Simulation summary

At the r²SCAN level, Gd2Co2Al (Immm) shows a ΔEf of -0.23 eV/atom. According to GW (G0W0@r²SCAN), LiSi2P3 (Cc) (start: r²SCAN) has a calculated band gap of 1.67 eV.